DFT results

Crystal & Symmetry & System & Method & Remark & Isotropic component of the ¹H hyperfine tensor [MHz] & Axial component b of the ¹H hyperfine tensor (with A∥ = a + 2b) [MHz] & Voronoi atomic spin population ρ [electrons] \\
\hline
A-lanthanum oxide & - & Ge$_{\mathrm{La}}$-H$_{\mathrm{i}}$, charge +1, spin 1/2, about Cs symmetry, nucleus: H with 1 O at 0.98 Å and 4 La at 2.88 to 2.91 Å, part of the defect, 2.31 Å from the atom with the most spin & DD-PBE0 on HSE06 geometries & this charge is never the stable one & -3.92 & 11.5 & 0.103 \\
wurtzite aluminum nitride & - & Ga$_{\mathrm{Al}}$-H$_{\mathrm{i}}$, charge 0, spin 1/2, about Cs symmetry, nucleus: H with 3 Al at 1.97 Å and 3 N at 2.11 to 2.12 Å, part of the defect and with the most spin & r2SCAN on HSE06 geometries & this charge is never the stable one & 1169 & -0.18 & 0.529 \\
h-boron nitride & - & C$_{\mathrm{N}}$-H$_{\mathrm{i}}$, at the measured lattice, charge -1, spin 1/2, about C3v symmetry, nucleus: H with 1 C at 1.29 Å, part of the defect and with the most spin & r2SCAN on HSE06 geometries & this charge is never the stable one & 238 & 21.8 & 0.186 \\
HfZrO$_4$ (HZO) & Pc, No. 7 & Sc$_{\mathrm{Hf}}$-H$_{\mathrm{i}}$, polar orthorhombic phase, Hf and Zr in alternate (001) planes, charge +1, spin 1/2, about C1 symmetry, nucleus: H with 1 O at 0.98 Å, 1 Sc at 2.28 Å and 1 Zr at 2.49 Å, part of the defect, 3.14 Å from the atom with the most spin & HSE & - & -0.24 & 1.97 & 0.000 \\
theta-alumina & - & F$_{\mathrm{O}}$-H$_{\mathrm{i}}$, charge -1, spin 1/2, on the O site with 3 Al at a mean 1.83 Å, about C1 symmetry, nucleus: H with 2 Al at 1.65 to 1.66 Å, part of the defect, 2.86 Å from the atom with the most spin & r2SCAN on HSE06 geometries & this charge is never the stable one & 13.6 & 4.03 & 0.030 \\
alpha-quartz germanium dioxide & P3$_1$21, No. 152 & N$_{\mathrm{O}}$-H$_{\mathrm{i}}$, charge +1, spin 1/2, about C1 symmetry, nucleus: H with 1 N at 1.04 Å, part of the defect, 1.04 Å from the atom with the most spin & r2SCAN on HSE06 geometries & - & -61.6 & 29.0 & 0.044 \\